Computed values

* SnSb₄Se₇ [P-3m1, trigonal]: r2SCAN+rVV10 K/μ 1.61, longitudinal sound velocity 3.39 km/s, transverse sound velocity 1.97 km/s, average sound speed v_avg 2.19 km/s, Debye temperature 217 K, amorphous limit of the lattice thermal conductivity 0.45 W/(m·K)
* intermetallic CaMg₅Pd₆ [P2/m, monoclinic]: r2SCAN meta-GGA ε2^inter(0.5 eV) 93, ε2^inter(0.75 eV) 38, ε2^inter(1 eV) 18, ε2^inter(1.25 eV) 11, ε2^inter(1.5 eV) 7.7, ε2^inter(2 eV) 9.9
* barium yttrium antimonide (Ba₃YSb₃) [C2/c, monoclinic]: r2SCAN+rVV10 single-crystal elastic constant C46 -2.3 GPa
* intermetallic Ca₃Y [R-3m, rhombohedral]: r2SCAN meta-GGA E_form 0.1 eV atom⁻¹
* francium gold chloride (Fr₃AuCl₂) [Immm, orthorhombic]: r2SCAN + SOC spin splitting ΔEVB 0.00 meV, valence-band spin-splitting strength αv 0.00 eV Å, conduction-band spin splitting Δc 0.00 meV, linear spin-splitting coefficient of the conduction band 0.00 eV Å
* C₁₀H₈Cl₂CuN₂ [P-1, triclinic]: r2SCAN+rVV10 NN H–C separation 1.08 Å, NN N–C separation 1.33 Å, NN N–Cu separation 2.02 Å, NN Cu–Cl separation 2.26 Å
* intermetallic CeAu₂Al₂ [P4/nmm, tetragonal]: r2SCAN meta-GGA number of 3p electrons per aluminum atom in filled states 2.3, band center ε_3p − EF of occupied Al states -3.03 eV
* MgNi5 [Cmmm]: r2SCAN meta-GGA single-crystal elastic constant C11 230 GPa, single-crystal elastic constant C12 133 GPa, single-crystal elastic constant C13 133 GPa, single-crystal elastic constant C22 228 GPa, single-crystal elastic constant C23 131 GPa, single-crystal elastic constant C33 224 GPa
* MgFe₃Cr₂V(PO₄)₆ [P1, triclinic]: r2SCAN+U effective electron mass at 5° to the [101] direction 25 m0
* nickel aluminum silicide (Ni₅AlSi₂) [Pbam, orthorhombic]: r2SCAN meta-GGA principal component of the electric field gradient at the aluminum site -2.29 ×10²¹ V/m², asymmetry parameter of the electric field gradient at Al 0.40, Al NQCC (absolute value) 8.12 MHz, highest Al NQR frequency 2.37 MHz, principal component of the electric field gradient at the silicon site 1.33 ×10²¹ V/m², asymmetry parameter of the electric field gradient at Si 0.08
* bismuth magnesium nickel oxide (Bi₂MgNiO₆) [P2₁/c, monoclinic]: r2SCAN+U unscreened plasma frequency 0.34 eV, RMS Fermi velocity 1.21 ×10⁵ m/s, electrical resistivity times electron MFP 593 ×10⁻¹⁶ Ω m², minimum plasma energy ħω_p 0.29 eV, largest intraband plasma frequency 0.37 eV, figure of merit ρλ along the optimal transport axis 539 ×10⁻¹⁶ Ω m²
* vanadium chromium aluminum carbide (VCrAlC) [P-3m1, trigonal]: r2SCAN meta-GGA number of 2p electrons per carbon atom in filled states 3.2, band center ε_2p − EF of occupied C states -4.75 eV
* intermetallic NbV₅Fe₆ [Cmmm, orthorhombic]: r2SCAN meta-GGA net magnetic moment μ 0.4 μB per atom
* thallium silver tin sulfide (Tl₂AgSn₃S₈) [R3m, rhombohedral]: r2SCAN+rVV10 Ag local moment 0.24 Bohr magnetons
* Ba₂GeTe₃ [C2/c, monoclinic]: r2SCAN+rVV10 shifted to the HSE06 gap long-wavelength refractive index 2.77, electronic dielectric constant 7.68, n at 589 nm 3.18, birefringence Δn at long wavelengths 0.280, birefringence value (Δn) at λ = 589 nm 0.468, photon energy at which the direct absorption coefficient reaches 1 μm⁻¹ 2.67 eV
* LiSbSiO₅ [C2/c, monoclinic]: r2SCAN + SOC r²SCAN bandgap including SOC 3.70 eV